Task: estimate the rev-vdW-DF2 result for ZrS2IBr in P-1, No. 2 (remark: without LO-TO splitting).
Answer: highest-frequency Γ mode without LO–TO splitting 512 cm-1